At the DFT (r2SCAN) level, Cl replacing O (site 2 of 4) in ordered Ba₀.₅Sr₀.₅RuO₃ in Amm2 (site fraction 1/18) (remark: doubtful) shows a net spin moment of the cell of 8.977 μB.
At the DFT-PBE level, Al replacing Zn in ordered Cd₀.₅Zn₀.₅Se₀.₅Te₀.₅ in R3m (x_Al = 25%) (remark: doubtful) shows a net spin moment of the cell of 0.141 μB and a largest spin moment on one atom of 0.013 μB.
At the DFT (LDA) level, N replacing C (site 2 of 2) in 4H-SiC in P6₃mc (site fraction 1/16) (remark: doubtful) shows a net spin moment of the cell of 0.066 μB and a largest spin moment on one atom of 0.008 μB.
According to PW91, a neutral N interstitial in Mg2SnSiN4 in I-4 (32-atom cell) has a net spin moment of the cell of 1 μB and a largest spin moment on one atom of 0.452 μB.
At the revPBE level, Zn replacing B in calcite LuBO₃ (x_Zn = 25%) (remark: doubtful) shows a net spin moment of the cell of 1 μB.
At the DFT-PBE level, As substituting for C (next to 1 Hf and 3 Si) in HfSiC2 in R3m (1 in 14) (remark: doubtful: the moment doesn't fit the electron count, so bands are partly filled on this k-mesh) shows a net spin moment of the cell of 0.600 μB and a largest spin moment on one atom of 0.034 μB.
At the PBEsol+D3(BJ) level, a neutral As self-interstitial in ordered Ga₀.₂Al₀.₈P₀.₆As₀.₄ in Cm (simulation box of 30 atoms) (remark: doubtful) shows a net spin moment of the cell of 0.409 μB and a largest spin moment on one atom of 0.126 μB.
According to DFT-PBEsol, a neutral missing Sr atom in rock-salt SrO in Fm-3m (simulation box of 32 atoms) has a net spin moment of the cell of 2 μB and a largest spin moment on one atom of 0.234 μB.
According to DFT-PBEsol, Zn substituting for Cu in Cs2CuNbSe4 in Fddd (16.7% Zn) has a net spin moment of the cell of 1 μB and a largest spin moment on one atom of 0.272 μB.
At the DFT-PBEsol level, a neutral missing Ga atom (site 3 of 3) in ordered Ga₀.₅Al₀.₅P in Pm (simulation box of 24 atoms) (remark: doubtful) shows a net spin moment of the cell of 0.102 μB and a largest spin moment on one atom of 0.022 μB.
According to DFT-PBEsol, Y substituting for Hf in HfZrO4 in Pban (1 in 4) has a net spin moment of the cell of 0.977 μB and a largest spin moment on one atom of 0.064 μB.
At the AM05 level, In replacing Ti in cubic TiSrO₃ in Pm-3m (site fraction 1/8) (remark: doubtful) shows a net spin moment of the cell of 0.330 μB and a largest spin moment on one atom of 0.027 μB.